r2SCAN+U predicts that the barium nickel chloride BaNi₂Cl₆ (P-1) has a theoretical band gap of 3.16 eV.
r2SCAN predicts that Hf₂Mn₂CoGa intermetallic (C2/m) has a net moment of 0.00 μB/atom.
r2SCAN predicts that Heusler ScAu₂In has a density of 12.02 g/cm³, an energy above competing phases of 17 meV/atom, a cohesive energy of 4.00 eV/atom and a states at Fermi level of 0.43 per eV per atom.
HSE06+D3 gives Cu₃PdSbSe₅ (P2₁/m) a theoretical band gap of 0.83 eV.
r2SCAN gives MgSc₃GeN₅ (Pm) a density of 4.22 g/cm³, an energy above competing phases of 259 meV/atom and a cohesive energy of 5.50 eV/atom.
HSE06 gives Rh(NO₂)₃ (R-3) a theoretical band gap of 3.58 eV.
r2SCAN+rVV10 gives the copper gallium phosphide Cu₃Ga₂P₄ (Cmcm) a density of 4.99 g/cm³, an energy above competing phases of 46 meV/atom, a cohesive energy of 3.88 eV/atom and a states at Fermi level of 0.25 per eV per atom.
r2SCAN predicts that the radium bismuth oxide Ra₆Bi₂O₁₁ (P1) has a net moment of 0.00 μB/atom.
r2SCAN+U gives Ni2Ga2O5 (P2221) an energy of formation of -1.77 eV/atom.
r2SCAN gives the strontium ruthenium arsenide SrRu₂As₂ (I4/mmm) an energy of formation of -0.77 eV/atom.
r2SCAN+rVV10 gives the magnesium chromium arsenide Mg₅CrAs₄ (P2₁/m) (remark: the magnetic order is undecided) a net moment of 0.40 μB/atom.
r2SCAN+rVV10 gives the titanium tungsten oxide Ti₂WO₇ (P2₁) a theoretical band gap of 1.97 eV.
r2SCAN predicts that the (0001) surface of cobalt nickel copper hydride Co₂Ni₆Cu₂H₅ (R-3m) has a surface energy of 1.09 J/m2.
r2SCAN gives BaSr2MoSe6 (P-1) a volume of 29.0 Å³/atom.
HSE06 predicts that TiO₂ (titanium dioxide) (Pn-3m) has a theoretical band gap of 4.36 eV. In experiments on TiO2 (TiO2(B)), the band gap is 3.0 eV (n-type).
HSE06 predicts that Cs₂Au₂HgBi₂ intermetallic (C2/m) has a theoretical least direct gap of 2.06 eV and a theoretical band gap with spin-orbit coupling of 1.51 eV.
r2SCAN+U gives the potassium copper chloride K₂CuCl₄ (P4₂/mnm) a bulk modulus of 14 GPa.
r2SCAN predicts that LiNO₃ (lithium nitrate) (R-3c) has a shear modulus of 31 GPa and a Young's modulus of 76 GPa.
r2SCAN+rVV10 predicts that Au4PCl (P-1) has a density of 11.21 g/cm³, an energy above competing phases of 70 meV/atom, a cohesive energy of 3.50 eV/atom and a states at Fermi level of 0.21 per eV per atom.
r2SCAN predicts that TaC (tantalum carbide) (P6₃/mmc) (no spin) has a density of 14.20 g/cm³, a cohesive energy of 8.42 eV/atom and a states at Fermi level of 0.285 per eV per atom. In experiments on TaC (B1, Fm-3m), the cohesive energy is 1635 kJ/mol. In experiments on TaC (cubic, Fm-3m), the density is 14.65 g/cm³ (single crystal, 298 K).
r2SCAN+rVV10 gives ZnGe₂P₂ (C2) an energy of formation of -0.21 eV/atom.
r2SCAN+rVV10 gives Mn5AgAs2 (I4/mcm) a largest atomic moment of 3.91 μB, a magnetisation of 0.00 T, a size of the spin polarisation at Fermi level of 0.00 % and a lead of parallel spins over the best other order of -84 meV per magnetic atom.
r2SCAN gives Na2In3Bi3 (P3m1) an energy of formation of -0.24 eV/atom.
r2SCAN predicts that V₂NiCu intermetallic (I4/mmm) has a net moment of 0.00 μB/atom.
r2SCAN predicts that the NaCaNi₂Ti₈N₁₂ (100) surface (Pmma) has a work function of 2.91 eV.
r2SCAN+D4 gives S₆O₁₈ (R-3) a shear modulus of 7 GPa and a Young's modulus of 17 GPa.
r2SCAN gives Sc2NbO5 (P21) (no spin) a density of 4.18 g/cm³ and a cohesive energy of 6.98 eV/atom.
r2SCAN+rVV10 predicts that the iron nickel palladium arsenide Fe₂Ni₂PdAs₄ (P2₁/m) has a largest atomic moment of 2.68 μB, a magnetisation of 0.00 T, a size of the spin polarisation at Fermi level of 0.00 % and a lead of parallel spins over the best other order of -78 meV per magnetic atom.
r2SCAN+rVV10 predicts that the lead oxide Pb₃O₂ (R-3m) has a net moment of 0.00 μB/atom.
r2SCAN predicts that the strontium tin nitride Sr₃Sn₃N₄ (C2) (no spin) has an energy of formation of -0.48 eV/atom.
r2SCAN gives TiAu₆ intermetallic (C2/m) a density of 17.01 g/cm³, an energy above competing phases of 2 meV/atom, a cohesive energy of 3.82 eV/atom and a states at Fermi level of 0.35 per eV per atom.
r2SCAN+rVV10 gives GeP (Fm-3m) a net moment of 0.00 μB/atom.